First-principles data

Within DD-PBE0 on HSE06 geometries, the O self-interstitial in cubic indium oxide (charge -1, spin 1/2, about C1 symmetry, nucleus: In with 6 O at 2.14 to 2.23 Å, 3.64 Å from the atom with the most spin) (remark: this charge is never the stable one; the isotropic part lacks core polarization) is found to have an isotropic ¹¹⁵In hyperfine coupling a of -54.1 MHz and an axial ¹¹⁵In hyperfine coupling b (A∥ = a + 2b) of 1.04 MHz.